Computed values

* Ge dangling bond back-bonded to three Ge atoms near the GeO2/Ge(001) interface, 1.5 Å into the Ge from interface 2, total charge 0, reaction: Ge• + NH3 → Ge-NH2 + H: HISS (remark: one path at one site in one model; the bonds that change differ from those named; the released atom ends up bonded, not free; not checked against measurements) forward barrier 1.30 eV